r²SCAN run on As2BeCe2Te (No. 187) finished: maximum spin magnetic moment on a single atom = 0.987 Bohr magnetons
PBE run on SnMoO5 (Amm2) (remark: doubtful) finished: density of states N(E) averaged over approximately EF ± 0.2 eV = 0.126 states/eV per atom
r²SCAN run on Ba2LaO6Sb (No. 148), +2% equibiaxial strain in (0001), other strain components zero finished: theoretical direct band gap = 4.574 eV
LDA run on antifluorite Mg2Sn (Fm-3m) finished: formation enthalpy = -0.2 eV/atom; vs measured: formation enthalpy = -76.57 kJ/mol (antifluorite, 300 K)
GW (G0W0 from PBEsol) run on TiGe (F-43m) (remark: doubtful: the step to a band edge, which was taken from another method's bands, may not hold here) finished: theoretical direct band gap = 0.420 eV
SevenNet-0+D3(BJ) (machine-learned potential) run on Al2AsBi (No. 115), using the Al2AsSb cell parameters finished: C44 = 20.12 GPa, Poisson's ratio from the Hill-averaged bulk and shear moduli = 0.392, polycrystalline longitudinal sound velocity = 4.102 km/s, polycrystalline shear wave velocity = 1.728 km/s, Debye temperature ΘD from the average sound velocity = 197.4 K
HSE06@PBE run on Mg3O4Sn (No. 65) finished: theoretical direct band gap = 1.898 eV
LDA run on ordered Mg0.5Zn0.5O (No. 156) finished: bulk elastic modulus = 141 GPa
PBE run on CdSe (No. 186) finished: theoretical energy band gap = 0.6 eV; vs measured: CdSe (hexagonal): band gap = 1.75 eV (A valence band)
r²SCAN run on GeHfO4 (No. 164), P3m1-ordered, unlike-pair fraction 25% finished: D_calc = 3.513 g/cm^3, mean NN distance = 1.805 Å
PBE run on Hf2ZrS2Se4, sheet, -1% biaxial strain in its plane finished: electron affinity = 5.1 eV
PET-OMat-S (machine-learned potential) run on Co2FeMn (No. 99), [100] axis strained uniaxially by -0.5% finished: mean atomic volume = 10 Å^3/atom